Simulation summary

rev-vdW-DF2 gives the reaction Rh(acac)(cod)* + O* → Rh(CH3C(O)CHC(CH2)O)(cod)* + OH* on Rh(211) (acac: acetylacetonate, cod: 1,5-cyclooctadiene) (remark: the barrier may be too low, as DFT didn't follow the whole path; the barrier may be far too high, as the path may not begin at the reactant's lowest pose) a H-O distance in the transition state (forming bond) of 1.14 Å, a magnitude of the transition state's imaginary frequency (rigid slab) of 814 cm-1, a net Bader charge on the adsorbate in the transition state of -1.13 e and a zero-point correction to the forward barrier of -0.12 eV.